Relaxed structures from a DFT study of these cases:
- Ti on Ga's site with added H near the interface of amorphous HfO2 on amorphous InGaZnO4
- Ti on Ga's site near the interface of amorphous HfO2 on amorphous InGaZnO4

They can include metastable forms and reference structures, such as a clean host or a free molecule. Learned potentials proposed many of the starting structures, and made any amorphous part.

A periodic cell (Ga19HHf40In20O160TiZn20, charge +1, net moment 1 μB), relaxed in HSE06:
261
Lattice="11 0 0 0 11 0 0 0 26.3517" pbc="T T T"
O 7.822 1.046 0.06
O 6.011 8.401 0.114
In 1.691 9.313 0.235
O 4.338 5.718 0.428
O 5.152 0.077 0.464
Ga 0.842 4.335 0.728
O 3.399 8.274 0.666
In 9.472 2.164 0.874
O 10.356 5.6 0.882
Zn 5.207 2.013 1.001
O 0.181 7.966 1.122
O 7.629 9.769 1.522
Zn 6.961 7.5 1.591
O 7.164 5.423 1.697
In 4.819 9.554 1.805
O 0.729 10.292 1.85
In 1.865 1.036 1.901
In 9.683 9.552 1.858
O 0.787 2.86 2.01
O 1.824 5.379 1.978
Zn 7.244 0.579 2.066
O 3.632 2.14 2.196
Ga 8.979 5.509 2.235
In 3.618 6.599 2.196
O 8.772 7.449 2.299
O 6.596 2.411 2.359
Ga 0.636 6.773 2.466
O 9.237 0.881 2.638
O 9.228 3.666 2.638
O 5.335 7.742 2.773
O 3.198 10.435 2.812
Zn 2.915 3.766 2.887
Zn 6.171 4.202 2.898
O 1.973 7.821 3.129
O 5.845 10.833 3.401
O 4.482 4.878 3.451
O 10.453 5.929 3.633
Ga 1.635 9.611 3.564
Zn 4.229 0.925 3.692
Zn 8.14 2.439 3.811
In 0.099 3.857 3.792
O 10.285 9.299 3.916
O 1.234 0.585 4.088
O 7.676 5.984 4.517
In 9.112 7.604 4.504
In 10.201 0.378 4.566
O 1.989 4.012 4.593
In 5.803 7.168 4.719
Ga 6.845 10.369 4.84
O 6.789 3.267 5.019
O 3.702 6.832 4.954
O 7.28 8.638 4.987
O 8.185 0.661 5.217
O 10.251 2.607 5.185
O 3.763 1.685 5.393
O 2.068 9.411 5.435
In 3.65 4.823 5.521
Ga 7.281 4.806 5.873
Zn 5.456 2.151 6.049
In 2.04 0.605 6.068
Ga 3.025 8.008 6.136
O 6.012 0.082 6.339
O 5.66 5.603 6.284
O 9.941 7.498 6.442
O 10.978 10.738 6.465
O 4.763 8.478 6.741
Zn 0.416 8.781 6.703
Ga 10.69 3.011 6.926
Ga 7.774 0.981 7.061
O 0.113 4.731 7.373
O 8.366 4.881 7.367
O 1.846 7.388 7.384
O 3.347 4.437 7.541
Ga 9.812 6.059 7.527
Ga 4.901 10.151 7.466
O 1.048 1.888 7.62
O 6.512 2.252 7.687
Zn 5.583 6.953 7.696
O 3.17 10.735 7.69
O 9.233 2.154 7.75
Zn 1.788 5.544 8.032
O 8.482 10.601 8.06
In 10.435 0.362 8.392
O 7.204 7.262 8.672
O 0.657 9.523 8.795
In 7.853 3.46 8.904
O 5.77 10.434 9.05
Zn 2.129 2.179 9.163
Ga 4.26 4.495 9.223
O 4.551 6.384 9.222
In 7.657 9.154 9.209
Ga 2.421 9.973 9.222
O 10.293 6.616 9.276
Zn 5.563 1.422 9.413
O 4.013 2.652 9.581
O 3.652 8.84 9.949
O 6.16 4.471 9.991
O 2.415 5.332 10.044
Ga 10.975 8.261 9.97
O 2.332 0.411 10.325
O 7.228 1.944 10.263
O 10.204 0.883 10.354
Ga 3.156 7.077 10.425
In 6.345 6.607 10.543
O 9.386 8.99 10.525
O 9.084 3.918 10.576
Ga 9.668 5.651 10.737
O 1.472 2.688 10.965
O 1.422 7.834 11.03
O 6.612 8.782 11.025
Ti 5.025 9.93 10.966
In 8.436 0.697 11.314
Zn 0.75 0.62 11.509
O 5.146 0.706 11.453
In 3.469 1.88 11.646
Ga 1.74 4.382 11.598
O 8.215 6.397 11.555
Zn 6.804 3.355 11.674
O 4.486 6.803 11.811
O 0.044 5.201 11.876
O 3.532 3.974 12.147
In 8.667 8.419 12.43
In 9.907 3.262 12.485
O 0.508 9.991 12.597
H 4.166 8.434 12.73
O 8.017 2.175 12.854
Ga 4.463 5.333 12.883
Ga 1.091 8.307 12.903
O 4.392 9.368 12.896
O 8.306 10.505 12.946
O 6.182 4.557 13.101
O 10.872 1.578 13.152
O 10.45 7.495 13.317
O 2.802 1.029 13.437
O 2.052 6.799 13.532
O 1.212 3.946 13.562
Zn 7.757 5.822 13.672
O 7.351 7.661 13.756
Zn 10.386 10.731 13.906
O 9.392 4.643 13.966
Zn 6.027 8.915 14.033
Hf 0.257 5.731 14.13
Hf 1.463 2.142 14.447
Zn 3.291 10.348 14.357
Hf 7.584 0.963 14.579
O 4.262 5.535 14.715
O 1.927 8.949 14.89
O 5.785 2.182 15.061
Hf 5.684 4.21 15.304
O 6.509 10.41 15.265
O 9.196 0.008 15.363
Hf 3.004 7.156 15.372
O 4.701 8.237 15.38
O 0.839 0.373 15.631
O 8.515 2.399 15.743
O 7.288 5.245 15.657
O 2.858 2.712 15.847
O 0.156 2.878 15.877
O 1.624 5.649 15.852
O 10.188 6.038 15.872
O 4.04 10.779 16.14
Hf 9.126 4.33 16.178
Hf 10.128 1.267 16.647
Hf 4.502 1.603 16.607
Hf 1.102 9.661 16.793
Hf 5.666 9.241 16.857
O 7.348 8.126 17.022
O 5.21 3.966 17.174
O 2.253 7.825 17.201
O 10.649 8.231 17.168
Hf 1.704 3.409 17.453
Hf 0.512 6.4 17.456
O 10.782 4.34 17.65
O 10.387 10.597 17.837
O 8.225 4.714 17.933
O 4.951 7.478 17.886
O 5.8 1.428 18.074
Hf 6.718 6.256 18.12
Hf 8.917 8.81 18.173
O 2.248 10.277 18.247
O 9.26 2 18.331
O 3.378 2.362 18.329
O 0.943 1.903 18.453
O 1.999 5.183 18.569
O 7.856 10.459 18.603
O 5.043 9.899 18.713
Hf 3.445 8.502 19.047
Hf 5.174 3.257 19.187
O 8.029 7.236 19.247
Hf 9.717 3.807 19.312
O 10.488 6.138 19.332
O 5.716 5.303 19.543
Hf 9.554 0.44 19.672
Hf 2.467 0.845 19.656
O 1.557 7.803 19.73
Hf 6.216 0.253 19.838
O 9.883 9.013 19.988
O 6.776 2.537 20.203
O 4.477 1.298 20.387
Hf 1.279 5.793 20.392
O 8.518 4.796 20.526
O 0.44 0.216 20.581
O 2.872 9.958 20.61
O 0.34 4.028 20.683
O 4.165 7.61 20.691
O 9.604 2.229 20.789
O 4.117 3.86 20.806
Hf 9.179 6.675 20.941
O 8.027 0.187 20.981
Hf 0.691 9.161 21.077
O 2.191 2.03 21.337
O 5.92 9.923 21.515
Hf 4.572 5.736 21.612
Hf 7.473 3.561 21.782
O 0.069 7.022 21.771
Hf 0.308 2.245 21.875
O 7.863 7.827 21.895
O 2.455 5.931 21.996
O 6.427 5.24 22.235
Hf 4.046 2.343 22.316
Hf 4.092 9.23 22.27
Hf 7.836 9.777 22.432
O 2.002 8.691 22.608
O 10.036 9.564 22.578
O 3.946 0.232 22.842
O 6.079 2.448 22.894
O 8.858 5.583 22.86
O 5.015 7.39 23.107
O 4.072 4.304 23.213
O 8.621 2.893 23.311
O 0.548 0.823 23.447
O 0.326 3.396 23.524
Hf 1.464 6.968 23.47
Hf 7.18 6.716 23.565
O 8.46 0.082 24.041
O 7.198 8.74 24.137
O 3.198 2.122 24.29
Hf 9.624 4.415 24.382
Hf 10.35 10.418 24.391
O 3.902 9.272 24.505
O 6.066 0.301 24.56
Hf 7.216 2.006 24.609
O 0.024 6.023 24.592
O 2.895 6.351 24.71
Hf 4.07 0.245 24.865
O 5.834 5.825 24.879
O 0.567 8.623 24.901
Hf 1.146 2.067 24.997
Hf 3.948 4.358 25.177
O 8.444 6.326 25.258
Hf 4.529 7.424 25.319
O 5.511 3.057 25.725
O 8.192 3.588 25.666
Hf 7.23 10.021 25.79
O 10.743 0.809 25.919
O 10.7 3.336 25.945
Hf 10.105 7.269 25.88
O 9.263 9.237 25.903
O 2.208 3.695 25.996
O 2.331 0.381 26.111
Zn 6.814 4.846 26.248
